With r2SCAN+rVV10, we obtain for YSn2Te4 (Cmcm, #63) a unscreened plasma energy of free electrons of 2.68 eV, a least unscreened plasma energy over polarisations of 2.16 eV, a lowest plasmon of 15.14 eV, a sunlight absorbed by an opaque piece of 55 %, a daylight through a 10 nm film of 22 % and a width of hyperbolic range of 0.00 eV.
Calculations on Sr2Au6Ga (Fm-3m) with r2SCAN yield a unscreened plasma energy of free electrons of 6.01 eV, a lowest plasmon of 11.01 eV, a plasmonic quality −ε1/ε2 at 633 nm of 0.33, a sunlight absorbed by an opaque piece of 30 %, a daylight through a 10 nm film of 23 % and a mean interband ε2 from 800 to 2500 nm of 28.
Calculations on Pd3S2 (C2/c) with r2SCAN yield a unscreened plasma energy of free electrons of 2.42 eV, a least unscreened plasma energy over polarisations of 1.98 eV, a lowest plasmon of 19.52 eV, a plasmonic quality −ε1/ε2 at 633 nm of 0.26, a sunlight absorbed by an opaque piece of 45 % and a daylight through a 10 nm film of 35 %.
Calculations on BaPdAuGaSn (P4/nmm, #129) with r2SCAN yield a unscreened plasma energy of free electrons of 4.37 eV, a least unscreened plasma energy over polarisations of 3.00 eV, a lowest plasmon of 11.27 eV, a plasmonic quality −ε1/ε2 at 633 nm of 0.73, a sunlight absorbed by an opaque piece of 37 % and a daylight through a 10 nm film of 38 %.